| compound | theory | remark | highest Γ-point phonon frequency [cm^-1] |
|---|---|---|---|
| ilmenite-type MgMnO3 | DFT-PBEsol | not the ground state; without LO-TO splitting | 679 |